r2SCAN+rVV10 on rescaled rev-vdW-DF2 geometries predicts that S* on Mo(100) (1.3 S atoms/nm², most stable site) (remark: the same calculation in rev-vdW-DF2 missed its lab check on pure metals) has a S adsorption energy E$_{ads}$ referenced to gas-phase H$_{2}$S minus H$_{2}$ (negative values are exothermic) of -3.46 eV. optB88-vdW//rev-vdW-DF2 predicts that AlH(CH$_{3}$) on the Al/Sc-terminated (111) surface of Al$_{3}$Sc at an initial Cl coverage of 8.6 atoms nm⁻² (1.16 nm² cell) (remark: the same calculation in rev-vdW-DF2 missed its lab check on clean surfaces; an adsorbed state may be short-lived) has a reaction energy for formation from Al(s) and CH$_{4}$(g) of -0.28 eV.